DFT results

SrCu2O2 (I41/amd) by r²SCAN → K0 89 GPa
TbPt4Ag (F-43m) by r²SCAN → K0 187 GPa
TaCaO2N (Pna2_1, No. 33) by r²SCAN → K0 161 GPa
Ti (Fm-3m) by r²SCAN → K0 78 GPa; vs measured: Ti (P63/mmc): bulk modulus 110 GPa (commercial purity)
RuCuO4 (P2_1/c, No. 14) by r²SCAN → K0 194 GPa
ZrYSb (I4/mmm, No. 139) by r²SCAN+rVV10 → K0 80 GPa
AgSCN (R3m, No. 160) by r²SCAN → K0 28 GPa
Co3LiO6 (C2/m, No. 12) by r²SCAN → K0 86 GPa
Mo8Zr7FeO32 (C2, No. 5) by r²SCAN+U → K0 243 GPa
Al2Ba3Si3 (Cmcm, No. 63) by r²SCAN → K0 34 GPa
Mo4Gd4O11 (Pbam, No. 55) by r²SCAN+U → K0 132 GPa
olivine ScLiGeO4 by r²SCAN → K0 104 GPa
In3Au3Ba (Pmmn, No. 59) by r²SCAN → K0 68 GPa
Mn7CdO12 (Im-3, No. 204) by r²SCAN → K0 216 GPa
ZnK2SiO4 (Pca2_1, No. 29) by r²SCAN → K0 69 GPa
Ga3Ni2Sr3 (Cmcm, No. 63) by r²SCAN → K0 45 GPa